DFT results

LAK on r2SCAN geometries predicts that an O atom (bonded to 2 Ga and 1 Zn; 2.91 Å from the defect) at an O vacancy (charge 0; the missing O was bonded to 1 In, 1 Ga and 1 Zn; nearest metals Ga at 1.5 Å, Zn at 1.7 Å, In at 2.1 Å, Ga at 2.8 Å and Ga at 3.3 Å) in low-density a-InGaZnO4 model with ρ = 5.53 g·cm⁻³ (remark: such values missed their lab check; a learned potential made the glass) has a ¹⁷O quadrupole coupling constant (C_Q) of 5.47 MHz.